formula, case, theory, remark, work function [eV]
GeGa₂Se₄, two-dimensional crystal, rev-vdW-DF2, doubtful, 5.4
WMo₂ReS₈, "two-dimensional crystal, -1% uniaxial strain along a shortest lattice vector", DFT-LDA, -, 4.3
GeSeTe, "two-dimensional crystal, -0.5% biaxial strain in its plane", HSE06 hybrid DFT, -, 5.3